Calculated properties

HSE06 on r²SCAN geometries gives rutile GeO2 (P42/mnm) with Ti on 4.17% of the Ge sites (1.5×10²¹ cm⁻³) (periodic array of neutral dopants, at the undoped r2SCAN lattice, no spin-orbit coupling) (remark: this method missed its lab check) a calculated E$_{g}$(doped) − E$_{g}$(undoped), taken between host-like band edges of 0.188 eV.